First-principles data

| crystal | symmetry | system | theory | remark | result |
|---|---|---|---|---|---|
| VNbSn₂O₈F₂ | Cm | - | r2SCAN | doubtful | hole effective mass mh* harmonically averaged over directions 3.734 m0 |
| TlPbBr3 | I4/mcm | - | r2SCAN | - | hole effective mass mh* harmonically averaged over directions 0.275 m0; total-energy difference E − E_Pnma 51.15 meV atom⁻¹ |
| Sn₃MgO₄ | I4mm | in the CdSn₃O₄ lattice | rVV10 | doubtful | hole effective mass mh* harmonically averaged over directions 2.774 m0 |
| Ba2BiCl | R-3m | - | WC | - | hole effective mass mh* harmonically averaged over directions 0.473 m0 |
| InAl₃P₄S₁₂Se₄ | P1 | - | PBEsol | - | hole effective mass mh* harmonically averaged over directions 0.803 m0; median optical transition energy 5.406 eV |
| SnGe₄Si₇ | Cm | - | r2SCAN | - | hole effective mass mh* harmonically averaged over directions 0.193 m0 |
| CsCl-type BaO | Pm-3m | - | AK13 | - | hole effective mass mh* harmonically averaged over directions 1.177 m0 |
| GeHBr3 | P63 | - | r2SCAN+D3(BJ) | - | hole effective mass mh* harmonically averaged over directions 2.219 m0 |
| TiBaO₃ | P3m1 | - | PBEsol | - | hole effective mass mh* harmonically averaged over directions 3.638 m0 |
| Li₂GeSe₃ | Imm2 | - | AM05 | - | hole effective mass mh* harmonically averaged over directions 0.966 m0 |
| C₂H₈N₆NiS₂ | P2₁/c | at a pressure of 4 GPa | rVV10 | doubtful | hole effective mass mh* harmonically averaged over directions 5.518 m0 |
| Ag₂Cs₄PAs | Amm2 | - | MGGAC | - | hole effective mass mh* harmonically averaged over directions 1.419 m0 |
| Rb2TaSBr5 | I4mm | - | PBEsol | doubtful | hole effective mass mh* harmonically averaged over directions 1.199 m0 |
| Zn₂PdK₂Cl₈ | C2/m | - | r2SCAN | doubtful: it relaxed to a cell whose proportions differ from the given one's by over 8% | hole effective mass mh* harmonically averaged over directions 2.405 m0 |
| CdBe₂Se₃ | Cc | - | PBEsol | - | hole effective mass mh* harmonically averaged over directions 0.403 m0 |
| TiAlLaO₅ | C2/c | - | PBEsol | doubtful | hole effective mass mh* harmonically averaged over directions 3.339 m0 |
| PdS₂Br₆ | P-1 | - | GLLB-SC | doubtful | hole effective mass mh* harmonically averaged over directions 1.071 m0 |
| CdBeZn2S4 | I-42m | - | HLE16 | - | hole effective mass mh* harmonically averaged over directions 0.795 m0; median optical transition energy 7.580 eV |
| Sr₂AgLiTe₂F₂ | P-4m2 | - | LMBJ | - | hole effective mass mh* harmonically averaged over directions 0.665 m0 |
| Ag2InAsTe4 | I-4 | - | mTASK | - | hole effective mass mh* harmonically averaged over directions 0.757 m0 |
| davemaoite (CaSiO₃) | Pm-3m | at a pressure of 3 GPa | N12 | - | hole effective mass mh* harmonically averaged over directions 0.910 m0 |
| SbAlO₃ | R3m | - | LDA | - | hole effective mass mh* harmonically averaged over directions 1.308 m0 |
| O1-NiO2 | P-3m1 | +0.8% uniaxial strain along [1-100] | rVV10 | doubtful: it relaxed to a cell whose proportions differ from the given one's by over 8% | hole effective mass mh* harmonically averaged over directions 3.213 m0; strain energy per atom 0.594 meV atom⁻¹; σ_uniaxial (tensile > 0) 2.417 GPa |
| InGaAl4Se6 | Cm | +1.12% shear strain between [010] and [001] | SCAN+rVV10 | - | hole effective mass mh* harmonically averaged over directions 1.344 m0 |
| Sc₂C₃N₆ | R-3c | at a pressure of 2.5 GPa | r2SCAN | doubtful | hole effective mass mh* harmonically averaged over directions 1.575 m0 |
| In2TaPO8 | Cmmm | at 6 GPa | PBEsol | - | hole effective mass mh* harmonically averaged over directions 2.025 m0 |
| SnO₂ | - | two-dimensional structure | LDA | - | hole effective mass mh* harmonically averaged over directions 3.397 m0; average in-plane Young's modulus Y2D 130.2 N/m |
| BaSr2CaS4 | Cmmm | -3% biaxial strain in the (001) plane | PBEsol | - | hole effective mass mh* harmonically averaged over directions 0.492 m0; strain energy per atom 17.40 meV atom⁻¹; average in-plane normal stress (+ tensile, − compressive) -3.477 GPa |
| C₄H₇I₂NTe₂ | Cc | - | PBEsol | doubtful | hole effective mass mh* harmonically averaged over directions 3.211 m0 |
| TiSiC₂ | R3m | R3m-type order, 38% pairs of dissimilar atoms | PBEsol | - | hole effective mass mh* harmonically averaged over directions 1.862 m0; total energy minus that of the R3m configuration in which 25% of pairs are unlike 23.25 meV atom⁻¹ |
| SbCl5 | P21/c | at 2 GPa | rVV10 | - | hole effective mass mh* harmonically averaged over directions 2.231 m0 |
| SnCd₂Pb₂Se₅ | C2/m | - | r2SCAN | - | hole effective mass mh* harmonically averaged over directions 0.241 m0 |